crystal	symmetry	theory	shear modulus of elasticity [GPa]	elastic modulus [GPa]
K2Sc6Se3S6	P-31m	r2SCAN	31	76
BaYGe (barium yttrium germanide)	I4/mmm	r2SCAN	24	58
Co4SiP3	Pm	r2SCAN	128	320
Na2ZrSnS4 (sodium zirconium tin sulfide)	P2/c	r2SCAN+rVV10	30	75
α-sodium vanadium trioxide	-	r2SCAN+U	20.5	51.9
Ag22Cu8TiTa8MoTe40	P-4	r2SCAN	12	31
NaNi2CoO6 (sodium nickel cobalt oxide)	C2/m	r2SCAN+U+rVV10	51	126
Hf2SnN4 (hafnium tin nitride)	Imma	r2SCAN	91	239
MgHfZr4N6	Cmmm	r2SCAN	176	427
Li2Mg2Hf3N6 (lithium magnesium hafnium nitride)	C2/m	r2SCAN	80	205
Y5W4Mo2O26 (yttrium tungsten molybdenum oxide)	P-1	r2SCAN+U	32	81
Mg2ZrTe4 (magnesium zirconium telluride)	Cmmm	r2SCAN+rVV10	24	60
Hf4TiN5	I4/m	r2SCAN	169	420
SrCaMgSi2O7	Cmm2	r2SCAN	43	113
Sc-Mg-Sn compound Sc2Mg3Sn3	P63/mcm	r2SCAN	33	83
L12 TiNi3	Pm-3m	r2SCAN	107	276
Co3Mn4O14 (cobalt manganese oxide)	P42/mnm	r2SCAN+U+rVV10	98	262
Ti3O3N2	Cmcm	r2SCAN	92	238
Cs-Pt-Ga compound CsPt3Ga4	P4/mmm	r2SCAN	14	36
tantalum carbosulfide	P3m1	r2SCAN+rVV10	58	140
YbAl2Se4 (ytterbium aluminum selenide)	Cccm	r2SCAN+rVV10	25	62
LiTaB3 (lithium tantalum boride)	R-3m	r2SCAN	64	154
Ba5Ru8O24(O2)2	C2/m	r2SCAN	24	65
vanadium difluoride	P-3m1	r2SCAN+U+rVV10	27	68
Rb2KVSe3S	Pnma	r2SCAN+rVV10	7	19
Li-Re-Al compound LiRe2Al5	P4/mmm	r2SCAN	79	200
Pd4P5S3	P21	r2SCAN	44	114
ordered Cs0.5K1.5SnCl4	P1	r2SCAN+rVV10	7	19
VGaGe	Fdd2	r2SCAN+rVV10	96	224
Rb2ScInSe4	R-3m	r2SCAN	23	59
YBi11W4Te4O42	P1	r2SCAN+U	56	139
Pt-Cu compound Pt5Cu	I4/mmm	r2SCAN	73	200